alpha-quartz silicon(IV) oxide, Sn–vacancy complex (Sn_Si–V_O), charge 0, atom: Si with 3 O at 1.60 to 1.61 Å and 1 Sn at 2.59 Å, 1.6 Å from the defect by r2SCAN meta-GGA -> Bader charge of Si (ground state) 2.69 e, change in the Bader charge of Si (from the perfect crystal) -0.54 e